Computed values

We ran PET-OMAD-S (machine-learned potential) on a Hf substitutional on Ti (HfTi) (site 1 of 2) in tetragonal ZrTi2NbN4 [P4mm, no. 99] (1 out of 8) and found that its substitution energy is -0.05 eV.